First-principles data

Al(C2H5)3 adsorbed on Al-terminated RuAl(100) precovered with 1.9 tmm per nm² (1.07 nm² cell, tmm: trimethylenemethane) was studied in rev-vdW-DF2 (remark: this method missed its lab check on clean surfaces), where its E_ads (negative if bound) equals -1.64 eV and its ΔE_ads relative to the clean surface (positive = weaker adsorption) equals 0.05 eV.
Within r²SCAN+rVV10, the reaction O-H* + MoO2Cl2 → O-MoO2Cl* + HCl (first ligand exchange) on hydroxylated wurtzite ZnO(0001), with 5.6 bridging OH per nm² (1.08 nm² cell) (remark: not checked against measurements; a more strongly bound state lies off this path; other bonds change too; the polar slab has an unscreened field) is found to have a pre-reaction adsorption energy, negative when bound of -3.13 eV.
Within r²SCAN + SOC + Boltzmann transport with a constant mean free path, LuAg4 [I4/m, #87] (r2SCAN structure) (remark: the same calculation in r2SCAN missed its lab check) is found to have an apparent Hall density at T = 295 K based on the magnitude of the average RH of 2.89 ×10²² cm⁻³ and a Hall mobility at 295 K normalized to a 1 nm mean free path of 1.38 cm²/(V s).
initially bare MgO(100), after adsorbing 17.0 HF per nm² (1.41 nm² cell) was studied in HSE06//r²SCAN+rVV10 (remark: a rebuilt layer, which a real surface needn't reach), where its E_HOMO of the slab's top half (vs. vacuum level) equals -8.69 eV and its CBM of the slab's upper half vs. vacuum equals -2.00 eV.
NEt3 adsorbed on amorphous SiO2 with 4.1 OH per nm² (coverage 0.69 per nm², reacted: C6H16N (with H from the surface, unbound)) was studied in RPBE-D3//r²SCAN+rVV10 (remark: the same calculation in r2SCAN+rVV10 missed its lab check; one small patch, and a learned potential made the glass; the surface is metastable, as it has a lower form; other products may be lower), where its energy of reactive adsorption from the gas phase, negative for exothermic adsorption equals -1.54 eV.
the breakup of surface-bound CH3CHCH into surface-bound CH3CCH and H fragments on (021)-oriented, Si-terminated C49 TiSi2 (crystal axes chosen so that a < c < b) was studied in rev-vdW-DF2 (remark: this method missed its lab check), where its activation barrier relative to the adsorbed reactant equals 0.96 eV.
an adlayer of atomic N on Al-terminated D023-ZrAl3(110) (1.47 nm² cell) was studied in rev-vdW-DF2 (remark: not checked against measurements; the surface itself rearranges; lies above a mixture of thinner and denser layers in rev-vdW-DF2), where its E_form per adsorbate (mean, 4.1 nm⁻², N2(g) reference) equals -1.29 eV and its E_form per adsorbate (mean, 6.1 nm⁻², N2(g) reference) equals -1.22 eV.
Within optB88-vdW on rev-vdW-DF2 geometries, an ordered monolayer of the carboxylic acid C13H26O2 (R-COOH → RCOO* + H*, R = dodecyl, H* on a surface anion) on unfunctionalized Cu2O(111) (3.23 molecules per nm², 1 per cell) (remark: not checked against measurements; a non-stoichiometric surface may be more stable; protons moved, so the layer isn't quite the equation's product; includes a rearrangement of the surface) is found to have an average reaction energy per adsorbate (uncoated surface and gas as reference, negative = favourable) of -2.85 eV.
Ni(CO)4 adsorbed on Si-terminated NiSi2(111) was studied in detailed balance with unit sticking on rev-vdW-DF2 (remark: this method missed its lab check on binding energies), where its log10 of the rate constant for desorption in s⁻¹ at 200 °C equals 12.7, its log10 of the rate constant for desorption in s⁻¹ at 300 °C equals 13.2 and its log10 of the rate constant for desorption in s⁻¹ at 400 °C equals 13.5.
Within HSE06 on r²SCAN+rVV10 geometries, polar o-HfO2 with 6.25% of the cations replaced by Ti ((111) film at -1% biaxial strain, one quasi-random Hf30Ti2O64 cell, uniform polarization reversal with the polar and spacer layers swapping roles) is found to have a calculated E_gap (at the transition state) of 5.13 eV.
Within scalar-relativistic r²SCAN, an isolated pair of neutral Al and Cd atoms (lowest electronic state found, classical scattering by the repulsive part of the potential, Al striking Cd at rest, by laboratory energy) (remark: not checked against measurements) is found to have a nuclear stopping cross section at 124 eV of 144 eV Å², a nuclear stopping cross section at 372 eV of 265 eV Å², a nuclear stopping cross section at 1240 eV of 440 eV Å² and a nuclear stopping cross section at 3720 eV of 631 eV Å².
the ring species CH2CH2CH2CH2CH adsorbed on TiSi(210) with Si as the outermost layer (b axis shortest, a axis longest) was studied in rev-vdW-DF2, where its minimum adsorbate–surface C–Si distance equals 2.00 Å, its minimum adsorbate–surface C–Ti distance equals 2.61 Å, its minimum adsorbate–surface H–Ti distance equals 2.06 Å and its longest C–C bond in the adsorbed species equals 1.55 Å.
A neutral N atom on Si's site in Cl/Si(001)-(2×1) (2.36 nm² cell) was studied in HSE06-D3(BJ)//r²SCAN+rVV10 (remark: r2SCAN+rVV10 missed its lab check; includes a rearrangement of the surface), where its energy of the atom in the third layer between the dimer rows relative to the ninth layer equals 0.25 eV, its ΔE(9→3) under a dimer row, negative when favorable equals -0.49 eV, its ΔE_seg (L9 → L4, trough site between dimer rows), <0 favourable equals 0.20 eV, its E_seg, 9th → 4th layer, under a dimer row (negative if favorable) equals -0.31 eV and its ΔE_seg (L9 → L6), <0 favourable equals 0.00 eV.
Within r2SCAN meta-GGA, Li migration by the interstitial mechanism in Ti5Si3 [P63/mcm] is found to have a transition-state lithium magnetic moment of 0.0 Bohr magnetons, a relaxation volume ΔV_rel at the transition state of 10.8 Å3 and a d_min(Li-Ti) at the TS of 2.19 Å.
S at the Σ11 STGB (boundary plane (332), tilt axis [1-10]) in fcc Cu (0.83 solute atoms per nm²) was studied in RPBE (remark: the same calculation in r2SCAN missed its lab check), where its solute segregation energy from its most stable site in bulk Cu to the most favourable segregation site (negative for exothermic segregation) equals -0.58 eV.
EtOH adsorbed on bare rutile SnO2(110) (coverage 0.78 per nm², intact) was studied in rev-vdW-DF2//r²SCAN+rVV10 (remark: depends on the slab's thickness), where its adsorption energy E_ads (negative = exothermic) equals -1.76 eV.
Within r²SCAN + a Boltzmann size-effect model, fcc Ir [Fm-3m, #225] ((111) top surface, current along [10-1], single crystal with fully diffuse surfaces) is found to have a thin-film resistivity at 295 K and 5 nm thickness of 7.08 μΩ·cm, a thin-film resistivity at 295 K and 10 nm thickness of 5.97 μΩ·cm and a thin-film resistivity at 295 K and 20 nm thickness of 5.32 μΩ·cm.
gaseous IrMe(CO)4 (name: tetracarbonyl(methyl)iridium) was studied in ωB97M-V//ωB97X-D3(BJ), where its C 2p AO contribution to the excess-electron MO (optimized anion) equals 54 %, its O 2p AO contribution to the excess-electron MO (optimized anion) equals 24 %, its Ir 5d AO contribution to the excess-electron MO (optimized anion) equals 10 %, its C 2s AO contribution to the excess-electron MO (optimized anion) equals 7 %, its excess-electron MO fraction outside the free atoms' occupied AO shells (optimized anion) equals 5 % and its r_rms of the extra electron's orbital in the relaxed anion equals 2.1 Å.
Within B2GP-PLYP-D3(BJ)//ωB97X-D3(BJ), the gas-phase dissociative electron attachment e⁻ + SiH(NEt2)2 → Si(NEt2)2 + H⁻ (remark: not checked against measurements) is found to have a thermochemical onset at 0 K of 1.37 eV.
A Bi dopant on a Si site (Bi_Si) in β-Si3N4 (net spin 0 μB at charge +1 and 1 μB at charge 0) was studied in DD-r²SCAN (remark: one charge is never the lowest (negative U)), where its trap level Et − Ev (+1/0) equals 2.67 eV and its trap depth Ec − Et (+1/0) equals 4.28 eV.
A Ru dopant on a Ta site (Ru_Ta) in Ta2AlC [P63/mmc, #194] was studied in optB86b-vdW on r²SCAN geometries (remark: not checked against measurements), where its heat of solution of ruthenium (references: bulk Ru and bulk Ta) equals 1.55 eV.
the complexation reaction [Fe(CN)2(H2O)4] + CN⁻ → [Fe(CN)3(H2O)3]⁻ + H2O in water (ligand, in any protonation state: cyanide) was studied in ωB97M-V/C-PCM//B3LYP-D4 with no outer waters (remark: the same calculation in ωB97M-V/SMD missed its lab check; a species may have a lower form), where its log10 of the association constant at 25 °C equals 4.9.
Within r²SCAN + Boltzmann transport with a constant mean free path, Lu4Ru7Ge6 [Im-3m, #229] (r2SCAN structure) (remark: this method missed its lab check; the mean Hall coefficient's sign depends on the scattering that is assumed; the bands' parts of the mean Hall coefficient nearly cancel, so unequal scattering could change even its sign) is found to have an ordinary low-field Hall coefficient RH at 295 K (negative for electrons) of 1.19 ×10⁻¹⁰ m³/C.
Within rev-vdW-DF2 with spin-orbit coupling, a bilayer of GaSe-type In2SSe (Se-In-In-S from the bottom) on InSe in AbbA BaaB stacking (sites lettered from the bottom, anions in capitals, strained to a common lattice) (remark: not checked against measurements) is found to have an E_VBM relative to the top-surface vacuum level, at k = Γ + 0.19(K − Γ) of -6.116 eV, a layer 1 character of the valence-band maximum (bottom layer = 1) of 48 %, a layer 2 character of the valence-band maximum (bottom layer = 1) of 52 %, an E_CBM at Γ w.r.t. the vacuum above the top surface of -5.116 eV, a fraction of the CBM probability density in layer 1 from the bottom of 41 % and a fraction of the CBM probability density in layer 2 from the bottom of 59 %.